* H at an O vacancy site in amorphous In Sn oxide with In and Sn in the atomic ratio 1:1, electron chemical potential at the CBM, 5 sampled sites that can bind excess electrons: HISS (remark: a learned potential made the glass; not checked against measurements) sites stable in the +1 charge state, as a share of all sites 100 %